{"compound": "gas-phase dissociative ionization e⁻ + Mg(iPr)Cl → Mg(iPr) + Cl⁺ + 2 e⁻", "method": "CCSD(T)//ωB97X-D3(BJ)", "remark": "not checked against measurements", "reaction threshold energy from thermochemistry at 0 K [eV]": 17.76}
{"compound": "Ir(EtCp)(cod) adsorbed on Ir(111) precovered with 3.7 NH per nm²", "system": "1.61 nm² cell, cod: 1,5-cyclooctadiene", "method": "optB88-vdW//rev-vdW-DF2", "remark": "the same calculation in rev-vdW-DF2 missed its lab check on clean surfaces; the search may have missed a lower arrangement of the layer", "adsorption energy E_ads (negative = bound) [eV]": -1.36}
{"compound": "gaseous NbBr", "system": "name: niobium monobromide", "method": "ωB97M-V//ωB97X-D3(BJ)", "remark": "a ground state's spin is unsure", "E(anion//anion) − E(anion//neutral) [eV]": -0.13}
{"compound": "2H-WS2 (P63/mmc) with P on 2.08% of the S sites (7.7×10²⁰ cm⁻³)", "system": "bulk layered crystal, periodic array of neutral dopants, at the undoped r2SCAN+rVV10 lattice, no spin-orbit coupling", "method": "LAK on r2SCAN+rVV10 geometries", "remark": "not checked against measurements", "VBM position above EF in the charged, jellium-compensated undoped cell with the same hole count [eV]": 0.437}